DFT results

- CoAuCu4Sn6 (space group P-3m1), (10-10) surface, 3.5 Å film: HSE06 (remark: doubtful) largest spin moment on one atom 1.964 μB
- CaLi2Br4 (110) surface (space group C2/m), d_slab = 8.1 Å: HISS electron affinity 2.1 eV
- Ga5In2Sb7 (space group R3m), neutral Ga vacancy (site 4 of 5), 42-atom cell, chemical potentials of the pure elements: PET-OMat-S (machine-learned potential) defect formation energy 2.0 eV
- InIrMg2O6 (space group R3), Ru dopant on an Ir site, 1/4 substitution: LC-ωPBE (remark: not the ground state) calculated widest gap near the Fermi level 6.934 eV, calculated gap between filled and empty levels 6.934 eV, net spin moment of the cell 9 μB, largest spin moment on one atom 1.970 μB
- ordered In0.5Ga0.5Te (101) surface (space group I4/mcm), d_slab = 5.2 Å: r2SCAN (remark: doubtful: it includes the strain energy of another functional's geometry) surface energy 0.1 J/m²
- AlAgPtRu (space group F-43m), neutral Pt vacancy, 32-atom cell, chemical potentials of the pure elements: PBEsol defect formation energy 1.3 eV
- GaZnTa4C2 (space group P-6m2), Cd dopant on a Ga site, 1/4 substitution: TM (remark: doubtful: it includes the strain energy of another functional's geometry) substitution energy 1.0 eV
- Ti3Te4, (110) thin film, approximately 7 Å thick: PBEsol lattice constant a 6.961 Å, lattice constant b 7.315 Å, mean distance to the nearest neighbour 2.649 Å, height between the outermost atoms 6.503 Å
- RuCo4Ni3 (space group P4/mmm): SOGGA density of states within about 0.4 eV of the Fermi level 1.428 states/eV per atom, spin polarisation near the Fermi level -32.01 %, largest spin moment on one atom 1.348 μB
- Al3Ti10Sb3 (space group P-62m), Sn dopant on a Sb site, 1/6 substitution: SCAN+rVV10 density of states within about 0.4 eV of the Fermi level 0.791 states/eV per atom
- Rh2YCeP2 (space group Pc): r2SCAN mean distance from Y to its 12 nearest neighbours 3.066 Å, mean distance from Ce to its 12 nearest neighbours 3.071 Å
- AlGa2Zr (100) surface (space group I-4m2), d_slab = 3.9 Å: HSE06 work function 4.2 eV